First-principles data

At the r²SCAN+rVV10 level, HfBi4 (P4/mcc) shows a states at the Fermi level of 0.70 per eV per atom.

According to r²SCAN, YTiCo2 (P4/mmm) has a states at the Fermi level of 0.46 per eV per atom.

At the r²SCAN level, A15 Mo3Pt (Pm-3n) shows a states at the Fermi level of 0.94 per eV per atom.

At the r²SCAN level, Ba6Si2Bi (Immm) shows a states at the Fermi level of 0.27 per eV per atom.